Calculated properties

Compound, Case, Functional, Remark, Result
gaseous GeF2(NH2)2⁻, "doublet, anion of: diaminodifluorogermane", ωB97X-D3(BJ), -, distance from the germanium centre to a ligand fluorine atom 1.894 Å; center-to-ligand d_min(Ge–N) 1.870 Å; maximum Ge–N distance (central atom to ligand) 1.883 Å; F-Ge-F bond angle 173 °; fluorine–germanium–nitrogen angle 92 °; N-Ge-N bond angle 113 °
gaseous GeF4(PH3), -, PBE0-D3(BJ), -, Ge-F internuclear separation (center-ligand) 1.711 Å; Ge-P internuclear separation (center-ligand) 2.717 Å; q_IAO of the central Ge 1.89 e; atoms-in-molecules (AIM) charge of the central Ge atom 2.66 e
gaseous GeFCl, name: chlorofluorogermylene, ωB97X-D3(BJ), -, distance between Ge and F 1.750 Å; distance between Ge and Cl 2.172 Å; chlorine–germanium–fluorine angle 98 °
gaseous GeF4(NMe3), -, PBE0-D3(BJ), -, Ge-F internuclear separation (center-ligand) 1.728 Å; Ge-N internuclear separation (center-ligand) 2.131 Å; q_IAO of the central Ge 1.89 e; atoms-in-molecules (AIM) charge of the central Ge atom 2.68 e
Ge(OH)3-F in water, prior to attack on the bond marked by the dash, B3LYP-D4/C-PCM, -, germanium–fluorine separation along the bond to the leaving group 1.766 Å
the intermediate in the aqueous cleavage of the Ge-F bond of [GeF5-F]²⁻ by OH⁻, "3 further explicit waters, etchant at 1 mol/L, dissociative path; at this point: with the bond broken and nothing in its place", B3LYP-D4/C-PCM, continuum solvation is poor at so high a charge, germanium–fluorine separation along the bond to the leaving group 4.551 Å
gaseous GeF2Cl2⁻, "doublet, anion of: dichlorodifluorogermane", ωB97X-D3(BJ), -, distance from the germanium centre to a ligand fluorine atom 1.765 Å; distance from the germanium centre to a ligand chlorine atom 2.348 Å; Cl-Ge-Cl bond angle 156 °; chlorine–germanium–fluorine angle 98 °; F-Ge-F bond angle 100 °
gaseous GeF4(NHMe2), -, PBE0-D3(BJ), -, Ge-F internuclear separation (center-ligand) 1.729 Å; Ge-N internuclear separation (center-ligand) 2.104 Å; q_IAO of the central Ge 1.90 e; atoms-in-molecules (AIM) charge of the central Ge atom 2.69 e
gaseous GeF2(OH)2⁺, "doublet, cation of: difluorodihydroxygermane", ωB97X-D3(BJ), -, distance from the germanium centre to a ligand fluorine atom 1.673 Å; center-to-ligand d_min(Ge–O) 1.705 Å; maximum Ge–O distance (central atom to ligand) 1.969 Å; F-Ge-F bond angle 115 °; smallest ∠(F–Ge–O) 100 °; maximum bond angle θ(F-Ge-O) 122 °
gaseous GeF3, name: trifluorogermyl radical, ωB97X-D3(BJ), -, distance from the germanium centre to a ligand fluorine atom 1.725 Å; F-Ge-F bond angle (min.) 106 °; largest fluorine–germanium–fluorine bond angle 107 °
gaseous GeF3(NH2), name: aminotrifluorogermane, ωB97X-D3(BJ), -, distance from the germanium centre to a ligand fluorine atom 1.709 Å; distance between Ge and N 1.785 Å; F-Ge-F bond angle (min.) 105 °; largest fluorine–germanium–fluorine bond angle 109 °; smallest ∠(F–Ge–N) 110 °; maximum bond angle θ(F-Ge-N) 117 °